1. InSiS3 (P-31m): Boltzmann equation in r2SCAN+rVV10 fractional contribution of intermode tunnelling to κ<sub>ph</sub> at T = 300 K from the phonon Boltzmann equation in r2SCAN 2.68 %, max/min LTC anisotropy at 300 K (DFT-r2SCAN + BTE) 3.23, lattice thermal conductivity along the least conductive direction at 300 K (BTE, r2SCAN) 2.12 W/(m·K), average relative linewidth ⟨Γ/ω⟩ at 300 K from the r2SCAN phonon Boltzmann equation 1.87 %, direction-averaged lattice contribution to the thermal conductivity at 300 K from Boltzmann transport theory at the r2SCAN level 5.27 W/(m·K)
2. tetragonal Al<sub>2</sub>SeSi (I-42d): Boltzmann equation in r2SCAN fractional contribution of intermode tunnelling to κ<sub>ph</sub> at T = 300 K from the phonon Boltzmann equation in r2SCAN 0.79 %, max/min LTC anisotropy at 300 K (DFT-r2SCAN + BTE) 1.06, lattice thermal conductivity along the least conductive direction at 300 K (BTE, r2SCAN) 17.42 W/(m·K), average relative linewidth ⟨Γ/ω⟩ at 300 K from the r2SCAN phonon Boltzmann equation 0.77 %, average κ<sub>L</sub> (r2SCAN, 300 K) 18.1 W/(m·K)